Computed values

| crystal | system | functional | remark | result |
|---|---|---|---|---|
| bare Mo(110) surface | reaction SiMe3(NMe2) → C5H14NSi* + H* (by C-H scission; SiMe3(NMe2) = (dimethylamino)trimethylsilane), surface cell area 1.12 nm² | rev-vdW-DF2//r2SCAN+rVV10 | not checked against measurements | energy change from isolated reactants to adsorbed products, surface annealed -2.03 eV |
| a free-standing (111) film of 8 cation layers cut from monoclinic (P21/c) Hf0.5Zr0.5O2 | Hf and Zr in alternate planes, with 4 H2O taken up on each face per 49 Å² cell | r2SCAN+rVV10 | not checked against measurements; sensitive to the arrangement of H | effective coordination number (ECoN) of cation layer 1 from the higher-vacuum-level surface 6.7; effective coordination number (ECoN) of cation layer 2 from the higher-vacuum-level surface 6.7; effective coordination number (ECoN) of cation layer 3 from the higher-vacuum-level surface 6.7; effective coordination number (ECoN) of cation layer 4 from the higher-vacuum-level surface 6.7; effective coordination number (ECoN) of cation layer 5 from the higher-vacuum-level surface 6.7; effective coordination number (ECoN) of cation layer 6 from the higher-vacuum-level surface 6.7 |
| InGaZnO4 in the amorphous state | In atom (with a share of the trapped electrons; neighbours O at 2.10, 2.17 and 2.22 Å; nearest metal Ga at 2.57 Å; 5.11 Å from the defect) at an O vacancy holding one H (charge -1; as H on metal; the missing O was bonded to 1 In, 1 Ga and 2 Zn; nearest metals Zn at 1.9 Å, Zn at 2.1 Å, In at 2.7 Å, Ga at 2.7 Å and Zn at 3.1 Å) | HSE06 ΔSCF on r2SCAN geometries | not checked against measurements; a learned potential made the glass; metals trap two of the electrons, and in HSE06 such forms are almost never as stable as charge +1; without the cell's charged background, about 0.2 eV higher per unit of positive charge | In 3d BE shift vs. mean In BE of the defect-free film -0.56 eV |
| wurtzite Al0.83Sc0.17N alloyed with In at 4.17% of the cation sites | fully relaxed, single Al38Sc8In2N48 SQS, single domain | DFT-LDA | not checked against measurements | piezoelectric stress coefficient e33 2.01 C m⁻²; piezoelectric stress coefficient e31 -0.73 C m⁻²; piezoelectric stress coefficient e15 -0.34 C m⁻²; piezoelectric stress constant e31,f of a clamped thin film -1.67 C m⁻² |
| WCl6 adsorbed on Ru(0001), with a full layer of H in fcc hollows | coverage 0.99 per nm², intact | r2SCAN+rVV10 | - | minimum nonbonded Cl(ads)···Ru(surf) distance 3.45 Å; largest change in W-Cl bond length on adsorption 0.027 Å |
| stack of HfO2/SiO2 on Si(001) (model 2) | interface 2, the first interface of SiO2 with HfO2 | hybrid DFT (HSE06) | one small model of the interface; this method missed its lab check | VBO, E_VBM(a-SiO2) − E_VBM(a-HfO2) -0.55 eV; height of the amorphous HfO2 conduction band edge above that of amorphous SiO2 -1.37 eV |
| theta-aluminum oxide | nitrogen–vacancy defect pair (N(O)–v(O)), most favourable atomic arrangement for each defect charge | DD-r2SCAN | its two charges lie on unlike sites or axes; not checked against measurements | (+/−) thermodynamic transition level above the valence band edge 5.19 eV; pressure coefficient of the (+1/-1) transition level relative to the valence band maximum -5 meV/GPa; pressure coefficient of EC − ε(+1/-1) 50 meV/GPa |
| ligand exchange in water ([Cu(NO3)(H2O)5]⁺ + NO3⁻ ⇄ [Cu(NO3)2(H2O)4] + H2O) | ligand, in any protonation state: nitrate | ωB97M-V/C-PCM//B3LYP-D4 with no outer waters | the same calculation in ωB97M-V/SMD missed its lab check | decadic logarithm of the complexation constant at 25 °C 2.7 |